{"compound": "AgAuCu₂Al₈", "space_group": "#21", "method": "DFT-PBEsol", "average nearest-neighbor distance around Ag (CN = 10) [Å]": 2.696}